We ran transition-state theory on HSE06-D3(BJ)//r2SCAN+rVV10 on the reaction H* + H* → H2(g) (recombinative desorption) at the two atoms of one dimer (Si-H and Si-H) on otherwise clean Si₀.₂₅Ge₀.₇₅(001)-(2×1) coherently strained to Si (−3.0% strain) (2.36 nm² cell) (remark: r2SCAN+rVV10 missed its lab check on barriers; one random arrangement of the alloy) and found that its lg(k/s⁻¹) at 300 °C is -7.1, its lg(k/s⁻¹) at 400 °C is -4.1 and its lg(k/s⁻¹) at 500 °C is -1.8.